First-principles data

Task: estimate the PBE+U result for Fe4F13 in Cm.
Answer: mass per unit volume 3.31 g/cm³

Q: What does r²SCAN give for ThCr2Si2-type YIr2Si2?
A: The mass per unit volume is 10.73 g/cm³, the cohesive energy of the solid is 6.72 eV/atom and the Fermi-level density of states is 0.35 per eV per atom.

Task: estimate the r²SCAN result for tetragonal V2Fe4ZnSn in P4/mmm, No. 123.
Answer: mean atomic volume 13.6 Å^3/atom

Q: What does r²SCAN give for trigonal Ba3Mn4Ni2P6 in P-3m1, No. 164?
A: The magnetic moment is 0.00 Bohr magnetons per atom.

Q: What does r²SCAN give for GdRhC6 in P6/mmm (remark: the magnetic order is undecided)?
A: The magnetic moment is 0.88 Bohr magnetons per atom.

Q: What does HSE06 give for RbAuCl3 in C2/m?
A: The calculated smallest direct band-gap energy E_g,dir is 0.99 eV.

Task: estimate the r²SCAN result for orthorhombic YPdGa in Pnma, No. 62.
Answer: mean atomic volume 19.6 Å^3/atom

Q: What does vdW-DF3-opt2 give for Cs3AuSn2O3 in P-3m1?
A: The formation energy per atom is -1.30 eV/atom.

Task: estimate the r2SCAN+U result for monoclinic Ni2F7 in Cm, No. 8.
Answer: formation energy per atom -1.55 eV/atom

Task: estimate the r²SCAN result for tetragonal Cs2YF5 in P4/mmm, No. 123.
Answer: formation energy per atom -3.67 eV/atom

Q: What does GGA-PBE give for body-centered cubic Te?
A: The magnetic moment is 0.00 Bohr magnetons per atom.

Q: What does r²SCAN give for tetragonal MgRh4Zn3 in P4/mmm, No. 123?
A: The shear modulus is 77 GPa and the E is 201 GPa.